With PBEsol on rescaled r²SCAN geometries, we obtain for one O atom captured by the Ni monovacancy in Ni3Al in Pm-3m (O next to 4 Ni, including the vacancy's formation, O taken from H2O with release of H2, removed Ni referred to the pure element) (remark: not checked against measurements; run without spin, though r2SCAN would give the crystal moments) a dissolution energy neglecting zero-point vibrations of 2.63 eV and an E_sol incl. r2SCAN ZPE of 2.40 eV. Calculations on Si-H bond oxidation by aqueous peracetic acid (Si cluster model Si(SiH3)3-H) (3 further explicit waters, etchant at 1 mol/L, one-step oxidation) with ωB97M-V/C-PCM//B3LYP-D4 (remark: this method missed its lab check; B3LYP-D4 and ωB97M-V disagree, so the saddle may be misplaced; probably too high, as this functional overestimates saddles with a long O-O bond) yield a Gibbs free energy barrier at 25 °C (largest rise from the reactants or any preceding minimum) of 149.4 kJ/mol and a base-10 logarithm of the per-bond Eyring rate in s⁻¹ at 25 °C and an etchant concentration of 1 mol L⁻¹ of -13.4. Calculations on Cu on C's site in 3C-SiC in F-43m (charge +3, Cu relaxed off the site, like an interstitial beside a vacancy, no free-carrier scattering, 1e20 defects/cm³) with HSE06 (partly with r²SCAN force constants) + T-matrix and Boltzmann transport (remark: the same calculation in r2SCAN missed its lab check on dopants that give free carriers; the defect's scattering is probably a little low; may not be converged in the phonon mesh; from a small supercell, whose images affect the defect strongly) yield a relative lowering of the 300 K lattice thermal conductivity of 67 % and an excess thermal resistivity at room temperature of 3.8 m K/kW. With r²SCAN+rVV10, we obtain for the reaction Ru(tmm)(CO)3 → Ru(CO)3* + tmm* (Ru(tmm)(CO)3 = tricarbonyl(trimethylenemethane)ruthenium) at a full inhibitor layer of butanethiol (bound by BuSH → C4H9S* + H*; 5.1 per nm²), less one molecule per cell, on bare TiSi2(001) in the C54 phase (1.57 nm² cell) (remark: not checked against measurements; from a constrained structure, not a true saddle; the slab has a lower form) a transition-state level, with the zero of energy at the separated reactants of 3.25 eV, an activation barrier from the adsorbed state of 3.73 eV and a shift of the transition-state energy by the inhibitor, inhibited less uninhibited surface, each at its best site of 5.96 eV. With r²SCAN-D4//ωB97X-D3(BJ), we obtain for the unimolecular decomposition of SiF2ClI(g) to SiF2I(g) and Cl(g) (remark: not checked against measurements) an energy required to break the bond at T = 0 K of 4.66 eV. With DFT-r2SCAN, we obtain for a substitutional Mn impurity at the Zn site in B4 ZnO (net spin 3 μB at charge +2 and 4 μB at charge +1) (remark: one charge would lose its carrier to a band; such barriers missed their lab check, and real ones can be far lower) a ΔEb for hole capture, q = +1 (classical, from potential energy curves along the configuration coordinate) of 0.30 eV. With RPBE//rev-vdW-DF2, we obtain for the elementary step MoO(NH)Cl* → MoOCl* + NH* on the Mo/N termination of β-Mo2N(001) an activation energy from the adsorbed reactant of 0.97 eV. Calculations on gaseous RuF2 with r²SCAN-D4//PBE0-D3(BJ) (remark: spin-orbit coupling is treated only roughly) yield an energy of the broken-symmetry triplet relative to the quintet of 63.2 kJ/mol. With DFT-r2SCAN, we obtain for an O atom (bonded to 1 In, 2 Ga and 1 Zn; 3.53 Å from the defect) at interstitial H (charge -1; as a hydroxyl; nearest metals Ga at 2.4 Å, Ga at 2.5 Å, Zn at 2.5 Å, Ga at 2.8 Å and In at 2.8 Å) in InGaZnO4 quenched into the amorphous state at 3 K ps⁻¹ (remark: such values missed their lab check; a learned potential made the glass; the structure isn't a minimum in HSE06; metals trap two of the electrons, and in HSE06 such forms are almost never as stable as charge +1; includes a lasting rearrangement of the glass) a NQCC C_Q for ¹⁷O of -4.19 MHz and a quadrupolar asymmetry of 0.80. With DFT-r2SCAN, we obtain for an O atom (bonded to 4 Zn at 1.87 to 2.15 Å) in amorphous mixed oxide of indium, gallium and zinc in the atomic proportions 2:1:2 (defect-free, quenched sample 2) (remark: such values missed their lab check; a learned potential made the glass) a NQCC C_Q for ¹⁷O of -2.02 MHz and a quadrupolar asymmetry of 0.76. Calculations on an N dangling bond (backed by three Ga) near the interface of Al2O3 on GaN(0001) (1.0 Å into the GaN from interface 2, the N face, (000-1), of GaN against Al2O3, total charge 0, reaction: N• + H2 → N-H + H) with DFT-r2SCAN (remark: one path at one site in one model; the start is hardly a minimum; not checked against measurements) yield an ETS − EIS of 0.00 eV and a reaction energy ΔEr (EFS − EIS) of -0.48 eV. With PBE0-D3(BJ), we obtain for gaseous [Zr(vinyl)4]2 a shortest Zr–C bond distance between the central atom and a ligand of 2.172 Å, a maximum centre–ligand Zr–C bond distance of 2.792 Å, an intrinsic atomic orbital charge on the central Zr of 1.24 e, an atoms-in-molecules (AIM) charge of the central Zr atom of 2.21 e and a distance between the two central atoms of 3.196 Å.